{"compound": "Rh", "space_group": "Fm-3m", "system": "S on Rh's site at the 1/2⟨110⟩ edge dislocation, Burgers vector 1/2⟨110⟩, line along ⟨112⟩, glide plane (111), one defect per 9.3 Å of line", "method": "PBEsol", "distance between S and its closest neighboring atom in the bulk [angstrom]": 2.35, "net charge on the sulfur atom from Löwdin population analysis, in the bulk [e]": -0.01}
{"compound": "aluminum nitride", "space_group": "P6₃mc, #186", "system": "N-site S at a full basal ⟨a⟩ screw dislocation, Burgers vector 1/3⟨11-20⟩, line along ⟨11-20⟩, core structure: shuffle set, in the middle of a six-membered ring, one defect per 12.4 Å of line", "method": "r²SCAN", "d_NN(S) at the dislocation core, q = +1 [angstrom]": 2.26, "Löwdin charge on S at the dislocation core in charge state +1 [e]": -0.25, "separation between the most favourable binding site and the centre of the dislocation core in charge state +1 [angstrom]": 1.4, "percentage excess in Voronoi volume, in the pristine core, at its preferred site in charge state +1 [%]": 4.6}